A Cd substitutional (Cd_Si) in c-Si (charge +1, spin 3/2, about Td symmetry, nucleus: Si with 4 Si at 2.35 to 2.36 Å, 5.97 Å from the atom with the most spin, mean of 12 alike) was studied in HSE, where its Voronoi spin population of the atom equals 0.036 electrons, its s contribution to the site's PAW-sphere spin magnetisation equals 0.002 electrons, its Np↑ − Np↓ in the atom's PAW sphere equals 0.015 electrons and its d contribution to the site's PAW-sphere spin magnetisation equals 0.001 electrons. A Ti–vacancy defect pair (Ti_Hf–V_O) in m-HfO2 (charge -1, spin 1/2, on the O site with 3 Hf at a mean 2.08 Å, about C1 symmetry, nucleus: O with 2 Hf at 2.02 to 2.09 Å and 1 Ti at 2.04 Å, 2.04 Å from the atom with the most spin) was studied in r2SCAN on HSE06 geometries, where its Voronoi spin population of the atom equals 0.010 electrons. Within r2SCAN on HSE06 geometries, a B–O defect pair (B_Si–O_C) in 4H-SiC (P63mc) (4H polytype, charge 0, spin 1/2, on the hexagonal site of C and the quasi-cubic site of Si, about Cs symmetry, nucleus: Si with 4 C at 1.88 to 1.92 Å, 2.63 Å from the atom with the most spin) is found to have a Voronoi spin population of the atom of 0.044 electrons.